DFT results

## NaAgF2 (P3m1)
DFT-r2SCAN results
volume: 14 Å³ per atom

## Zr7C2 (P-3m1)
DFT-r2SCAN results
volume: 19 Å³ per atom

## Nd2PdPb (Pm)
DFT-r2SCAN results
volume: 28 Å³ per atom

## Ti4Cr2Ge5 (Ibam)
DFT-r2SCAN results
volume: 15 Å³ per atom

## YRuSn2 (Pbam), treated as non-magnetic
DFT-r2SCAN results
volume: 21 Å³ per atom

## Sn2RuSe6 (C2/m), treated as non-magnetic
r2SCAN+rVV10 results
volume: 24 Å³ per atom

## Au2Al3Si5 (P2/c)
DFT-r2SCAN results
volume: 19 Å³ per atom

## Sr3AuPO2 (P4mm)
DFT-r2SCAN results
volume: 24 Å³ per atom

## Rh2WO7 (Pc)
r2SCAN+rVV10 results
volume: 11 Å³ per atom

## NbV3Cr4Al4 (P-3m1)
DFT-r2SCAN results
volume: 15 Å³ per atom

## Mo5N4 (P21/c), no spin
DFT-r2SCAN results
volume: 11 Å³ per atom

## CuFeSc2O6 (Ibca)
r2SCAN+U results
volume: 11 Å³ per atom